First-principles data

r2SCAN meta-GGA predicts that Li3InP2O8 [C2/m] has an average QTAIM charge of Li of 0.91 e, an average QTAIM charge of In of 2.09 e, an average QTAIM charge of P of 3.86 e and an average QTAIM charge of O of -1.57 e.

r2SCAN meta-GGA predicts that orthorhombic Cu6La has an average QTAIM charge of La of 1.46 e and an average QTAIM charge of Cu of -0.24 e.